DFT-r2SCAN run on rhombohedral Sc4CuAu3 [R-3m, No. 166] finished: wavelength (dip in reflectance) = 500 nm, reflectance (dip in reflectance) = 25 %
r²SCAN+rVV10 run on cubic CaPdBi [F-43m, No. 216] finished: wavelength (dip in reflectance) = 660 nm, reflectance (dip in reflectance) = 10 %
DFT-r2SCAN run on rhombohedral BaPtAuIn [R3m, No. 160] finished: wavelength (dip in reflectance) = 420 nm, reflectance (dip in reflectance) = 37 %
DFT-r2SCAN run on orthorhombic CaCuSn2 [Cmcm, No. 63] finished: wavelength (dip in reflectance) = 530 nm, reflectance (dip in reflectance) = 52 %